DFT results

AuSi2 in I4/mmm was studied in DFT (r2SCAN), where its mean density of states in a window of roughly ±0.2 eV centred on EF equals 0.457 states/eV per atom, its average electron speed at the Fermi level equals 9.932 10⁵ m/s and its energy difference ΔE with respect to the Pbca phase equals 477.3 meV atom⁻¹.
Within rVV10, HfPd2Se6 in C2/m (-2% equibiaxial strain in (010)) is found to have a mean density of states in a window of roughly ±0.2 eV centred on EF of 0.266 states/eV per atom, a ΔE vs. the undeformed cell of 4.437 meV atom⁻¹ and an avg. in-plane stress (+ = tension) of -1.501 GPa.
Within DFT (r2SCAN), Hf2PtNi3Al2 in P3m1 is found to have a mean density of states in a window of roughly ±0.2 eV centred on EF of 0.550 states/eV per atom.
Within vdW-DF-cx, ScRhPtSn in I-4m2 (+4.5% biaxial strain in the (110) plane) is found to have a mean density of states in a window of roughly ±0.2 eV centred on EF of 0.547 states/eV per atom and an average electron speed at the Fermi level of 2.618 10⁵ m/s.
TiNi2Pt in P4/mmm (+3% biaxial strain in the (001) plane) was studied in rSCAN (remark: doubtful: the average over energy may be far from the value at the Fermi level itself, and can even change the other way), where its mean density of states in a window of roughly ±0.2 eV centred on EF equals 0.562 states/eV per atom.
VFeCoGa in F-43m (-1.6% uniaxial strain along [001]) was studied in PBEsol+SOC, where its mean density of states in a window of roughly ±0.2 eV centred on EF equals 0.813 states/eV per atom, its highest spin moment of any atom equals 0.537 μB and its largest orbital moment magnitude on any atom equals 0.009 μB.
Within AM05, PdAgF4 in C2/m is found to have a mean density of states in a window of roughly ±0.2 eV centred on EF of 0.433 states/eV per atom.
Pd2Ga in I4/mcm was studied in PBEsol+SOC, where its mean density of states in a window of roughly ±0.2 eV centred on EF equals 0.392 states/eV per atom.
Within DFT (r2SCAN), Hf4InC2Sb in P-6m2 (at 2.5 GPa) (remark: doubtful: the average over energy may be far from the value at the Fermi level itself, and can even change the other way) is found to have a mean density of states in a window of roughly ±0.2 eV centred on EF of 0.319 states/eV per atom.
BaSr2Ag4 in Immm was studied in TM, where its mean density of states in a window of roughly ±0.2 eV centred on EF equals 0.506 states/eV per atom.
Within r2SCAN+rVV10, cubic perovskite LaNiO3 is found to have a mean density of states in a window of roughly ±0.2 eV centred on EF of 0.232 states/eV per atom.
Within LDA (VWN), L12 Fe3Ga in Pm-3m (-0.75% uniaxial strain along [111]) is found to have a mean density of states in a window of roughly ±0.2 eV centred on EF of 0.652 states/eV per atom, an average electron speed at the Fermi level of 2.559 10⁵ m/s, a spin polarization near EF of 4.15 % and a highest spin moment of any atom of 2.256 μB. As measured, unstrained Fe3Ga (Fm-3m) has an ordered moment of 1.5 μB (for Fe, 298 K, site A).
Within DFT (PBEsol), Ti3Nb2C4 in C2/m (-2.4% equibiaxial strain in (010)) is found to have a mean density of states in a window of roughly ±0.2 eV centred on EF of 0.343 states/eV per atom, a ΔE vs. the undeformed cell of 23.99 meV atom⁻¹ and an avg. in-plane stress (+ = tension) of -13.83 GPa.
Ta5Sb in P2/m was studied in MS-B86bl, where its mean density of states in a window of roughly ±0.2 eV centred on EF equals 0.649 states/eV per atom.
Within DFT (PBEsol), NiPtAgCuGa4 in Pmm2 is found to have a mean density of states in a window of roughly ±0.2 eV centred on EF of 0.351 states/eV per atom.
Cu6Pb in R-3m was studied in SCAN, where its mean density of states in a window of roughly ±0.2 eV centred on EF equals 0.293 states/eV per atom.
Within DFT (r2SCAN), V5Mn4Cu in P4/mmm (at the lattice parameters of Ti5Mn4Cu) is found to have a mean density of states in a window of roughly ±0.2 eV centred on EF of 0.606 states/eV per atom.
IrRh6In in P4/mmm was studied in hybrid DFT (HSE06) (remark: doubtful: the average over energy may be far from the value at the Fermi level itself, and can even change the other way), where its mean density of states in a window of roughly ±0.2 eV centred on EF equals 0.558 states/eV per atom.
V3Zn in Pm-3m (at the lattice parameters of V3Ag) was studied in AM05, where its mean density of states in a window of roughly ±0.2 eV centred on EF equals 1.472 states/eV per atom, its average electron speed at the Fermi level equals 2.336 10⁵ m/s, its spin polarization near EF equals -4.67 % and its highest spin moment of any atom equals 0.271 μB.
Sc4Ag2PdAl in R-3m was studied in DFT (r2SCAN), where its mean density of states in a window of roughly ±0.2 eV centred on EF equals 0.711 states/eV per atom, its Voigt–Reuss–Hill shear modulus equals 35.95 GPa, its VRH-averaged elastic modulus E equals 95.63 GPa, its second-order elastic constant C11 equals 147.3 GPa, its second-order elastic constant C12 equals 77.10 GPa and its second-order elastic constant C13 equals 56.23 GPa.
Within DFT (PBEsol), Sr4Tl2Ge2BiAs in Pm is found to have a mean density of states in a window of roughly ±0.2 eV centred on EF of 0.147 states/eV per atom.
Within WC, MoPt2 in P6/mmm is found to have a mean density of states in a window of roughly ±0.2 eV centred on EF of 0.743 states/eV per atom and an average electron speed at the Fermi level of 5.154 10⁵ m/s.
Within r2SCAN+SOC, Au3AgIn3Sb2 in I-4m2 (-2% equibiaxial strain in (110)) is found to have a mean density of states in a window of roughly ±0.2 eV centred on EF of 0.284 states/eV per atom.
Sr2Ni2Al in Immm was studied in DFT (PBEsol), where its mean density of states in a window of roughly ±0.2 eV centred on EF equals 0.541 states/eV per atom.